With PET-MAD-S 1.6 (machine-learned potential), we obtain for the (11-20) surface plane of magnesium palladium antimonide Mg2Pd3Sb (P-3m1) (d_slab = 9.1 Å) a surface energy γ of 0.90 J/m^2. With PET-OMAD-S (machine-learned potential), we obtain for the sodium silver carbide NaAgC2 (P4/mmm) a Hill shear modulus of 19.70 GPa, a VRH-averaged elastic modulus E of 50.92 GPa, a second-order elastic constant C11 of 41.31 GPa, a second-order elastic constant C12 of 12.36 GPa, a second-order elastic constant C13 of 1.44 GPa and a second-order elastic constant C33 of 395.4 GPa. With HSE, we obtain for Ge substituting for In in Pt7In (Fm-3m) (1 in 4) a near-Fermi-level density of states (DOS, window half-width ≈ 0.4 eV) of 0.790 states/eV per atom. Calculations on the (001) surface of MnGa12 (Im-3) (3.7 Å film) with HSE yield a net magnetization of 0.33 μ_B/atom. Calculations on a Ge dopant on a Ni site in barium nickel oxide Ba3NiO4 (R-3c) (substitution level 1/4) with GGA-PBEsol yield a net magnetic moment of the simulation cell (spin only) of 6 μ_B and a largest local magnetic moment (spin contribution) of 1.229 μ_B. With WC, we obtain for SrYPb6 (Fm-3m) a near-Fermi-level density of states (DOS, window half-width ≈ 0.4 eV) of 0.467 states/eV per atom. With HSE, we obtain for Cu substituting for Co in NaH3Co2Mo2O10 (C2/m) (1 in 4) (remark: doubtful: it includes the strain energy of another functional's geometry) a substitution energy E_sub of 1.91 eV. Calculations on TiWNiCu (P4mm) with PBEsol+DMFT yield a largest lasting magnetic moment of any d shell in the paramagnetic regime of 0.279 μ_B and a maximum instantaneous local moment of a d shell of 1.672 μ_B.